At the MS2 level, Al₄C₆Nb₃ in R3̄m, #166 shows an electronic DOS in a window of about ±0.4 eV centered on the Fermi energy of 0.242 states/eV per atom.